Calculated properties

GFN1-xTB (tight binding) predicts that indium gallium nitride (In3GaN4) (P1, no. 1) (Cm order with 42% unlike pairs) has a V/N of 16 Å³ per atom.

PET-OMAD-S (machine-learned potential) predicts that InAl2NP2 (I-4m2) has a V/N of 18 Å³ per atom.

MACE-MPA-0 (machine-learned potential) predicts that SnSiO4 (Cc, no. 9) has a V/N of 19 Å³ per atom.

DFT-PBEsol predicts that Li3Ag3PAs (P3m1) (at 10 GPa) has a V/N of 14 Å³ per atom.

PET-OMAD-S (machine-learned potential) gives ScCdInC2 (P-4m2) a V/N of 17 Å³ per atom.

DFT-PBE predicts that calcium tin lead oxide (Ca4SnPbO8) (P2/m, no. 10) (-1% biaxial strain in the (100) plane) has a V/N of 14 Å³ per atom.

DFT-PBEsol gives vanadium niobium selenide (VNbSe4) (Cmmm, no. 65) a V/N of 21 Å³ per atom.

PET-OMAD-S (machine-learned potential) predicts that zirconium titanium oxide (ZrTi3O8) (P2/m, no. 10) (+3% biaxial strain in the (100) plane) has a V/N of 11 Å³ per atom.